[MACE-MPA-0 (machine-learned potential)] LaPtBi in P63mc: energy of formation = -0.96 eV per atom